crystal	symmetry	system	functional	remark	result
Mg2TiSnAs4(001) surface	I-42m, tetragonal	-	r2SCAN+rVV10	may be polar	surface energy 1.55 J m⁻²
Ca4Al2As2Se3	R-3m, rhombohedral	neutral selenium-site vacancy, Se-rich conditions	DFT (r2SCAN)	-	defect formation energy 5.07 eV
Ac3O4	P-31m	-	DFT (r2SCAN)	-	bulk modulus K 88 GPa
Ni4AgBi5	Cmcm, orthorhombic	-	r2SCAN+rVV10	-	magnetization M 0.00 μ_B/atom
BaPtAuSb2	P2_1/m, monoclinic	-	r2SCAN+rVV10	-	atomic volume 24.9 Å³ per atom
monoclinic Ga2S3	Cc	(201) surface	DFT (r2SCAN)	-	surface energy 0.43 J m⁻²
NaPb14GdTe24	P1, triclinic	-	r2SCAN+rVV10	-	formation enthalpy -0.41 eV atom⁻¹
Al2SbAs(100) surface	Pmn2_1, orthorhombic	-	r2SCAN+rVV10	-	surface energy 0.71 J m⁻²